First-principles data

one In atom on a suspended graphene membrane with a four-atom pore made by removing one C and the three atoms bonded to it by rev-vdW-DF2 on r2SCAN+rVV10 geometries (remark: the same calculation in r2SCAN+rVV10 missed its lab check) → E_ads at the most favorable site, referenced to the isolated atom, positive for binding 2.34 eV, ΔE at the most stable site, relative to an adatom on the defect-free sheet -1.39 eV
aluminium (Al) in Fm-3m, #225, Ti-N pair (Ti on Al's site and interstitial N), 108-site cell, d_pair = 3.51 Å, 2 host neighbors in common, CN(N–Al) = 4 by r2SCAN (remark: not checked against measurements; the interaction reaches far, so further shells and periodic images may matter) → E_b (positive if bound) -0.192 eV
one Cl atom on free-standing graphene with a six-atom hole (one ring) whose 6 rim atoms each carry one H by RPBE-D3(0) on r2SCAN+rVV10 geometries (remark: barely checked against measurements) → adsorption energy E_ads at the most favourable site (referenced to the free atom, positive means bound) 1.69 eV, energy relative to ½ Cl2 (at its deepest site) -0.39 eV
one Hf atom on free-standing monolayer 1H-MoS2 with a 21.8° tilt boundary of pentagons and heptagons, with Mo-Mo bonds by HSE06+rVV10 on r2SCAN+rVV10 geometries (remark: the same calculation in r2SCAN+rVV10 missed its lab check) → E_ads at the most favorable site, referenced to the isolated atom, positive for binding 7.43 eV, transition-state energy relative to the isolated atom, for passage through the sheet -6.09 eV, ΔE at the most stable site, relative to an adatom on the defect-free sheet -4.80 eV, ΔE_TS for passing through the sheet (ref. adatom on pristine sheet) -3.46 eV
one Ta atom on free-standing monolayer 1H-MoS2 with a 21.8° tilt boundary of pentagons and heptagons, with Mo-Mo bonds by RPBE on r2SCAN+rVV10 geometries (remark: the same calculation in r2SCAN+rVV10 missed its lab check) → E_ads at the most favorable site, referenced to the isolated atom, positive for binding 6.33 eV, transition-state energy relative to the isolated atom, for passage through the sheet -5.32 eV, ΔE at the most stable site, relative to an adatom on the defect-free sheet -4.02 eV, ΔE_TS for passing through the sheet (ref. adatom on pristine sheet) -3.01 eV
single Re atom on free-standing ML 1H-TaS2 with one empty S column by r2SCAN+rVV10 on rev-vdW-DF2 geometries (remark: this method missed its lab check; a second code binds it more weakly; noisy, as this method makes the sheet falsely magnetic) → E_ads at the most favorable site, referenced to the isolated atom, positive for binding 6.77 eV, transition-state energy relative to the isolated atom, for passage through the sheet -4.31 eV
one Ru atom on free-standing single-layer 1H-MoS2 with 2 S vacancies at nearest separation across the two faces, at +2% (tensile) biaxial strain by HSE06+rVV10 on r2SCAN+rVV10 geometries (remark: the same calculation in r2SCAN+rVV10 missed its lab check) → E_ads at the most favorable site, referenced to the isolated atom, positive for binding 4.76 eV, transition-state energy relative to the isolated atom, for passage through the sheet -3.39 eV, ΔE at the most stable site, relative to an adatom on the defect-free sheet -2.14 eV, ΔE_TS for passing through the sheet (ref. adatom on pristine sheet) -0.77 eV
one Ag atom on free-standing pristine monolayer h-BN by HSE06+rVV10 on r2SCAN+rVV10 geometries (remark: the same calculation in r2SCAN+rVV10 missed its lab check) → E_ads at the most favorable site, referenced to the isolated atom, positive for binding 0.18 eV, transition-state energy relative to the isolated atom, for passage through the sheet 9.14 eV